DFT results

Formula	Theory	R at λ = 450 nm [%]	R at λ = 550 nm [%]	R at λ = 633 nm [%]	R at λ = 650 nm [%]
gamma-phase Zn11Ni2	r²SCAN	63	66	68	67